Calculated properties

Within DFT-HSE06, the neutral Wᵢ defect in TaWMoP₃ (R3, rhombohedral) (24-atom cell, from the pure elements) (remark: doubtful: it includes the strain energy of another functional's geometry) is found to have a formation energy of 8.0 eV.